Computed values

[r2SCAN] TiV3Al2C2 (space group P3m1, #156): ΔE_f = -0.64 eV atom⁻¹
[r2SCAN] NaRh2(P2O7)2 (space group P-1, #2): ΔE_f = -1.97 eV atom⁻¹
[r2SCAN+U] Ca8Mn6Ti2O23 (space group Pmm2, #25): ΔE_f = -2.74 eV atom⁻¹
[r2SCAN] Cu2AuAsSe4 (space group I-42m, #121): ΔE_f = -0.11 eV atom⁻¹
[r2SCAN] NiPdIO6 (space group P42nm, #102): ΔE_f = -0.51 eV atom⁻¹
[r2SCAN] Fe2MnGa (space group Immm, #71): ΔE_f = -0.06 eV atom⁻¹
[r2SCAN+U] Na2Cu2TeO6 (space group C2/m): ΔE_f = -1.37 eV atom⁻¹
[r2SCAN+U] Ba2NpMoO6 (space group C2/m, #12): ΔE_f = -3.09 eV atom⁻¹
[r2SCAN+U] ZnVP2O7 (space group P21/c, #14): ΔE_f = -2.38 eV atom⁻¹
[r2SCAN] Hf2MnIr (space group P4/mmm, #123): ΔE_f = -0.59 eV atom⁻¹
[r2SCAN+rVV10] Y2AtCl2 (space group C2/m, #12): ΔE_f = -1.85 eV atom⁻¹
[r2SCAN+rVV10] C16H14N2O4Pb (space group C2/c): ΔE_f = -0.28 eV atom⁻¹